First-principles data

Co4PtAl5 in P4/mmm, neutral Co-on-Al antisite (site 3 of 3), 40-atom cell, from the pure elements by DFT (PBEsol) => E<sub>f</sub> 2.0 eV